Simulation summary

With r²SCAN, we obtain for an O atom (bonded to 1 Ga and 3 Zn; 3.73 Å from the defect) at interstitial H (charge +1; as a hydroxyl; nearest metals Zn at 2.3 Å, Zn at 2.4 Å, Zn at 2.5 Å, In at 2.5 Å and In at 2.7 Å) in amorphous InGaZnO4 (a-InGaZnO4) (remark: such values missed their lab check; a learned potential made the glass) a quadrupole coupling C_Q of ¹⁷O of -1.99 MHz and a field-gradient asymmetry η of 0.69.

Calculations on an O vacancy in amorphous In-Zn oxide (In:Zn = 1:2) (156-atom sample no. 3) with HISS (remark: a learned potential made the glass; not checked against measurements) yield a transition level below conduction band (+2/0, between each charge's most stable site) of 0.11 eV.

Calculations on splitting of chemisorbed SiCl2F into adsorbed SiCl2 and a fluorine adatom on Si-terminated CoSi2(111) with r2SCAN+rVV10//rev-vdW-DF2 (remark: not checked against measurements) yield a reaction energy (each species adsorbed separately) of 0.28 eV.

With r2SCAN on r2SCAN+rVV10 geometries, we obtain for a C atom (in C2H3O2; bonded to 2 O and C) of reacted acetic acid (split into C2H3O2 (on Ga) and H (on N)) on bare (10-10) face of GaN (adsorbate coverage of 1.01 per nm²) (remark: other products may be lower) a Bader charge of C (ground state) of 1.64 e.

With PBEsol + Boltzmann transport, we obtain for hcp Ru(11-20) roughened by a compact island of about half a monolayer of its own atoms (surface unit cell of area 80 Å²) (remark: the same calculation in r2SCAN missed its lab check) a diffuseness 1 - p of electron scattering (share of drift momentum lost, 0 if specular) of 0.755, an added resistivity times thickness per surface of a thick film (averaged over current directions) of 5.84 μΩ cm nm, an added resistivity times thickness per surface of a thick film (current along [0001]) of 3.42 μΩ cm nm and an added resistivity times thickness per surface of a thick film (current along [1-100]) of 8.26 μΩ cm nm.

With HSE06 on r2SCAN+rVV10 geometries, we obtain for Fe-doped monoclinic HfO2 (P21/c) with Fe on 6.25% of cation sites and charge-compensating vacancies on 1.56% of O sites (fully relaxed, single Hf30Fe2O63 SQS) (remark: not checked against measurements) an energy relative to the polar Pca21 phase of -74.0 meV per formula unit.

Calculations on the gas-phase dissociative electron attachment e⁻ + SiCl2(NMe3) → SiCl(NMe3)⁻ (as loosely held pieces) + Cl with B2GP-PLYP-D3(BJ)//ωB97X-D3(BJ) (remark: not checked against measurements) yield a thermochemical threshold energy at 0 K of 4.25 eV.

With HSE, we obtain for interstitial B in wurtzite AlN (P63mc) (in the lowest form on its migration path) (remark: not checked against measurements) a lowest principal value of the elastic dipole (positive if it expands the crystal) (charge +3, Fermi level at the valence band top) of -0.9 eV, a middle principal value of the elastic dipole (positive if it expands the crystal) (charge +3, Fermi level at the valence band top) of -0.9 eV and a highest principal value of the elastic dipole (positive if it expands the crystal) (charge +3, Fermi level at the valence band top) of 31.7 eV.

With ωB97M-V//ωB97X-D3(BJ), we obtain for gaseous Ir(Me-amd)(C2H4)⁺ (cation of: (N,N'-dimethylacetamidinato)(ethylene)iridium) a ground-state spin multiplicity of 2.

With scalar-relativistic ωB97M-V, we obtain for an isolated pair of neutral Ag and Bi atoms (lowest electronic state found, head-on collision, by centre-of-mass energy) (remark: not checked against measurements; lacks spin-orbit coupling, which matters here) a distance of closest approach (at 1 eV) of 2.108 Å, a distance of closest approach (at 3 eV) of 1.993 Å, a distance of closest approach (at 10 eV) of 1.789 Å, a distance of closest approach (at 30 eV) of 1.557 Å and a distance of closest approach (at 100 eV) of 1.282 Å.

Calculations on a C atom (bonded to 3 F and C; C-F 1.33 to 1.39 Å, C-C 1.50 Å) of intact adsorbed hexafluoroacetylacetone (enol) on adsorbate-free W(110) (adsorbate coverage of 0.88 per nm²) with r2SCAN ΔSCF on r2SCAN+rVV10 geometries (remark: its lab check passed, but had no case like this) yield a core-level C 1s binding energy (from the Fermi level, calibrated to one measured line) of 291.71 eV.

With transition-state theory on HSE06-D3(BJ)//r2SCAN+rVV10 with a CCSD(T) cluster correction, we obtain for the etch step (*O)3Si(SH) + HF(g) + H2O(g) → (*O)3SiF + H2O(g) + H2S(g) (HF replacing SH, with H2O as the proton's relay) on α-cristobalite SiO2(101) with 4.9 single silanols per nm² (1.63 nm² cell) (remark: r2SCAN+rVV10 missed its lab check on barriers) a log10 of the rate constant of crossing the barrier in s⁻¹ (from the adsorbed state, 25 °C) of -12.0, a log10 of the rate constant of crossing the barrier in s⁻¹ (from the adsorbed state, 250 °C) of -2.1 and a log10 of the rate constant of crossing the barrier in s⁻¹ (from the adsorbed state, 600 °C) of 3.2.

Calculations on Co on Ge's site in diamond-cubic Ge (Fd-3m) (in its lowest form at each charge) with HSE (remark: a charge isn't stable at this strain) yield a change in formation energy at +2% biaxial strain in the (001) plane in the most favourable orientation (charge 0) of -72 meV.

With HSE06 on r2SCAN geometries, we obtain for an O atom (bonded to 1 In and 3 Zn; 3.04 Å from the defect) at an O vacancy holding one H (charge +1; as H on metal; the missing O was bonded to 1 In, 1 Ga and 2 Zn; nearest metals Ga at 1.7 Å, In at 2.2 Å, Zn at 2.9 Å, Zn at 3.0 Å and Zn at 3.0 Å) in amorphous indium gallium zinc oxide with an atomic ratio of In:Ga:Zn = 3:1:2 (remark: such values missed their lab check; a learned potential made the glass; includes a lasting rearrangement of the glass) a quadrupole coupling C_Q of ¹⁷O of 4.55 MHz.

With r2SCAN-D4/SMD//B3LYP-D4 with no outer waters, we obtain for aqueous complex formation ([Zn(H2O)6]^2+ + HPO4^2- = [Zn(HPO4)(H2O)5] + H2O) (ligand, in any protonation state: phosphate) (remark: the same calculation in ωB97M-V/SMD missed its lab check; the method's mean absolute error on like measurements is 8.8 log units) a log10 of the binding constant at 25 °C of 14.1.

Calculations on SiCl3OCH(CH2N(CH3)2)(CH3)* on Ni-terminated δ-Ni2Si(100) (b < a < c setting) with rev-vdW-DF2 (remark: this method missed its lab check on binding energies) yield a harmonic free energy of adsorption at 10 Pa (200 °C) of -0.25 eV, a harmonic free energy of adsorption at 10 Pa (300 °C) of 0.05 eV and a harmonic free energy of adsorption at 10 Pa (400 °C) of 0.35 eV.

Calculations on the reaction Cl* + PH3 → PH2* + HCl on Si(100) (2×1) reconstructed surface with every dimer atom capped by one Cl (1.18 nm² of surface per supercell) with HSE06-D3(BJ)//r2SCAN+rVV10 (remark: r2SCAN+rVV10 missed its lab check on barriers) yield an activation barrier (from the adsorbed state) of 0.87 eV and a transition-state energy (relative to the separated reactants) of 0.69 eV.

Calculations on an isolated Cu⁰–Sn⁰ atom pair (lowest-lying state found, measured from the free-atom dissociation limit) with scalar-relativistic Hartree-Fock (remark: not checked against measurements) yield an interaction energy (1.3 Å apart) of 40.69 eV, an interaction energy (1.4 Å apart) of 25.98 eV, an interaction energy (1.5 Å apart) of 16.67 eV, an interaction energy (1.6 Å apart) of 10.68 eV, an interaction energy (1.8 Å apart) of 4.201 eV and an interaction energy (2 Å apart) of 1.386 eV.

Calculations on an O atom (neighbours Ga at 1.83 Å (which has 4 O), Ga at 1.86 Å (3 O), Zn at 2.07 Å (4 O); 2.73 Å from the defect) at an O vacancy (charge +1; the missing O was bonded to 3 Ga; nearest metals Ga at 1.6 Å, Ga at 1.9 Å, Ga at 2.2 Å, Zn at 3.4 Å and Ga at 3.5 Å) in amorphous GaZnO_x (Ga/Zn = 2/1) with HSE06 on r2SCAN geometries (remark: a learned potential made the glass; this form is never the stable one in HSE06) yield a net s spin on the atom (in its PAW sphere) of 0.004 electrons and a net p spin on the atom (in its PAW sphere) of 0.053 electrons.

Calculations on the formation of the ZrF3(PH3)⁺/F⁻ ion pair in electron collisions with free ZrF4(PH3) molecules with PBE0-D3(BJ)//ωB97X-D3(BJ) (remark: not checked against measurements) yield a thermochemical threshold energy at 0 K of 9.51 eV.

With rev-vdW-DF2//r2SCAN+rVV10, we obtain for ethanethiol adsorbed on amorphous Al2O3 with 7.2 OH per nm² (1.11 nm² cell) (remark: not checked against measurements; one patch of a glass that a learned potential made; the slab has a lower form) a molecular adsorption energy (negative if bound) of -0.76 eV.

With r2SCAN + T-matrix and Boltzmann transport, we obtain for S_As in zinc-blende GaAs (F-43m) (defects of charge +1 at 1 × 10²⁰ cm⁻³, no scattering by free electrons or holes) (remark: this method missed its lab check on dopants that give free carriers) a lattice thermal conductivity at 300 K (with only the defect's mass change) of 38.7 W/(m K).

Calculations on oxygen hopping between interstitial positions in Nb (Im-3m) (p(H2O) = p(H2) = 1 bar, assuming a dilute solution and no compound formation) with r2SCAN+rVV10 + harmonic transition-state theory on rescaled r2SCAN geometries and vibrations (remark: the same calculation in r2SCAN missed its lab check on diffusivities; beyond the dilute limit, so only a formal value) yield a log10 of the permeability in atoms/(m s) (100 °C) of 33.6, a log10 of the permeability in atoms/(m s) (400 °C) of 27.7 and a log10 of the permeability in atoms/(m s) (800 °C) of 25.1.

Calculations on the Σ3 (22-1)/(001)[1-10] asymmetric tilt grain boundary in rock-salt TaC with r2SCAN + Landauer transport (remark: this method missed its lab check on pure metals' clean boundaries; may not be converged) yield a specific resistance of 1.90 fΩ m², a mean electron reflection probability (incident from the (22-1) grain) of 69.0 %, a mean electron reflection probability (incident from the (001) grain) of 63.1 % and a Landauer conductance per area of 0.3480 ×10¹⁵ S/m².